{"formula": "C2KN2NaO2", "sg": "R3m, #160", "xc": "r²SCAN", "remark": "without LO-TO splitting", "highest zone-center phonon frequency [cm⁻¹]": 2322}
{"formula": "Li2AgSn intermetallic", "sg": "F-43m, #216", "xc": "linear response in PBEsol", "electron-phonon coupling λ": 0.34}
{"formula": "β-silver cadmium iodide", "sg": "I-4, #82", "xc": "r²SCAN", "net magnetic moment [μB per atom]": 0.0}
{"formula": "tungsten nickel boride W3NiB3", "sg": "Cmcm, #63", "xc": "r²SCAN", "formation energy [eV per atom]": -0.4}
{"formula": "cristobalite-type BPO4", "sg": "I-4", "xc": "HSE", "theoretical least direct gap [eV]": 9.76}
{"formula": "barium platinum antimonide BaPt4Sb12", "sg": "Im-3, #204", "xc": "r²SCAN", "density [g/cm³]": 8.87, "energy above competing phases [meV/atom]": 127, "cohesive energy [eV/atom]": 3.66, "states at Fermi level [per eV per atom]": 0.76}
{"formula": "CaThSe2", "sg": "I41/amd", "xc": "r²SCAN", "density [g/cm³]": 6.87, "cohesive energy [eV/atom]": 5.20, "states at Fermi level [per eV per atom]": 0.446}
{"formula": "CsCu4P2", "sg": "Cmmm", "xc": "r²SCAN", "net magnetic moment [μB per atom]": 0.0}